## monoclinic copper magnesium vanadium oxide CuMg2V2O8 (P21/c)
Boltzmann equation in r2SCAN+U results
remark: without scattering by spins
ratio of maximum to minimum directional lattice thermal conductivity at room temperature from the Boltzmann transport equation with r2SCAN+U: 1.39
lattice thermal conductivity along the least conductive direction at room temperature (BTE, r2SCAN+U): 5.49 W/mK
isotropically averaged lattice contribution to the thermal conductivity at room temperature (DFT+U, r2SCAN functional): 6.90 W/mK

## K2NiO2 (I4/mmm)
Boltzmann equation in r2SCAN+U results
remark: without scattering by spins
ratio of maximum to minimum directional lattice thermal conductivity at room temperature from the Boltzmann transport equation with r2SCAN+U: 1.47
lattice thermal conductivity along the least conductive direction at room temperature (BTE, r2SCAN+U): 3.26 W/mK
Tr(κ_ph)/3 at room temperature from the phonon Boltzmann equation at the r2SCAN+U level: 3.78 W/mK
mean phonon thermal conductivity κ_ph at room temperature and 20 nm grain size calculated using r2SCAN with a Hubbard U correction: 2.16 W/mK

## monoclinic manganese vanadium oxide Mn2VO5 (C2/c)
Boltzmann equation in r2SCAN+U results
remark: without scattering by spins
ratio of maximum to minimum directional lattice thermal conductivity at room temperature from the Boltzmann transport equation with r2SCAN+U: 1.87
lattice thermal conductivity along the least conductive direction at room temperature (BTE, r2SCAN+U): 2.61 W/mK
Tr(κ_ph)/3 at room temperature from the phonon Boltzmann equation at the r2SCAN+U level: 3.62 W/mK
mean phonon thermal conductivity κ_ph at room temperature and 50 nm grain size calculated using r2SCAN with a Hubbard U correction: 2.7 W/mK

## Ni2Te3O8 (C2/c)
Boltzmann equation in r2SCAN+U results
remark: without scattering by spins
ratio of maximum to minimum directional lattice thermal conductivity at room temperature from the Boltzmann transport equation with r2SCAN+U: 1.28
lattice thermal conductivity along the least conductive direction at room temperature (BTE, r2SCAN+U): 3.33 W/mK
Tr(κ_ph)/3 at room temperature from the phonon Boltzmann equation at the r2SCAN+U level: 3.68 W/mK
mean phonon thermal conductivity κ_ph at room temperature and 20 nm grain size calculated using r2SCAN with a Hubbard U correction: 1.69 W/mK

## rhombohedral aluminum chromium oxide AlCrO3 (R-3)
Boltzmann equation in r2SCAN+U results
remark: without scattering by spins
ratio of maximum to minimum directional lattice thermal conductivity at room temperature from the Boltzmann transport equation with r2SCAN+U: 1.06
lattice thermal conductivity along the least conductive direction at room temperature (BTE, r2SCAN+U): 31.86 W/mK
isotropically averaged lattice contribution to the thermal conductivity at room temperature (DFT+U, r2SCAN functional): 32.45 W/mK

## CaMg14MnO16 (P4/mmm)
Boltzmann equation in r2SCAN+U results
remark: without scattering by spins
ratio of maximum to minimum directional lattice thermal conductivity at room temperature from the Boltzmann transport equation with r2SCAN+U: 1.04
lattice thermal conductivity along the least conductive direction at room temperature (BTE, r2SCAN+U): 18.75 W/mK
Tr(κ_ph)/3 at room temperature from the phonon Boltzmann equation at the r2SCAN+U level: 19.02 W/mK
mean phonon thermal conductivity κ_ph at room temperature and 20 nm grain size calculated using r2SCAN with a Hubbard U correction: 5.84 W/mK

## monoclinic calcium tantalum molybdenum oxide Ca2TaMoO6 (P21/m)
Boltzmann equation in r2SCAN+U results
remark: without scattering by spins
ratio of maximum to minimum directional lattice thermal conductivity at room temperature from the Boltzmann transport equation with r2SCAN+U: 1.06
lattice thermal conductivity along the least conductive direction at room temperature (BTE, r2SCAN+U): 5.21 W/mK
Tr(κ_ph)/3 at room temperature from the phonon Boltzmann equation at the r2SCAN+U level: 5.35 W/mK
mean phonon thermal conductivity κ_ph at room temperature and 20 nm grain size calculated using r2SCAN with a Hubbard U correction: 2.73 W/mK

## tetragonal magnesium zinc vanadium oxide Mg14ZnVO16 (P4/mmm)
Boltzmann equation in r2SCAN+U results
remark: without scattering by spins
ratio of maximum to minimum directional lattice thermal conductivity at room temperature from the Boltzmann transport equation with r2SCAN+U: 1.12
lattice thermal conductivity along the least conductive direction at room temperature (BTE, r2SCAN+U): 25.28 W/mK
isotropically averaged lattice contribution to the thermal conductivity at room temperature (DFT+U, r2SCAN functional): 26.3 W/mK

## Dy2NiTcO6 (P21/c)
Boltzmann equation in r2SCAN+U results
remark: without scattering by spins
ratio of maximum to minimum directional lattice thermal conductivity at room temperature from the Boltzmann transport equation with r2SCAN+U: 1.15
lattice thermal conductivity along the least conductive direction at room temperature (BTE, r2SCAN+U): 4.69 W/mK
Tr(κ_ph)/3 at room temperature from the phonon Boltzmann equation at the r2SCAN+U level: 5.05 W/mK

## ZnNi3B4O10 (P1)
Boltzmann equation in r2SCAN+U results
remark: without scattering by spins
ratio of maximum to minimum directional lattice thermal conductivity at room temperature from the Boltzmann transport equation with r2SCAN+U: 1.98
lattice thermal conductivity along the least conductive direction at room temperature (BTE, r2SCAN+U): 3.56 W/mK
isotropically averaged lattice contribution to the thermal conductivity at room temperature (DFT+U, r2SCAN functional): 5.07 W/mK

## spinel cobalt chromite
Boltzmann equation in r2SCAN+U results
remark: without scattering by spins
ratio of maximum to minimum directional lattice thermal conductivity at room temperature from the Boltzmann transport equation with r2SCAN+U: 1.00
lattice thermal conductivity along the least conductive direction at room temperature (BTE, r2SCAN+U): 54.15 W/mK
Tr(κ_ph)/3 at room temperature from the phonon Boltzmann equation at the r2SCAN+U level: 54.15 W/mK
mean phonon thermal conductivity κ_ph at room temperature and 50 nm grain size calculated using r2SCAN with a Hubbard U correction: 15.4 W/mK

## Mg6MnO8 (Fm-3m)
Boltzmann equation in r2SCAN+U results
remark: without scattering by spins
ratio of maximum to minimum directional lattice thermal conductivity at room temperature from the Boltzmann transport equation with r2SCAN+U: 1.00
lattice thermal conductivity along the least conductive direction at room temperature (BTE, r2SCAN+U): 16.89 W/mK
Tr(κ_ph)/3 at room temperature from the phonon Boltzmann equation at the r2SCAN+U level: 16.89 W/mK
mean phonon thermal conductivity κ_ph at room temperature and 20 nm grain size calculated using r2SCAN with a Hubbard U correction: 6.41 W/mK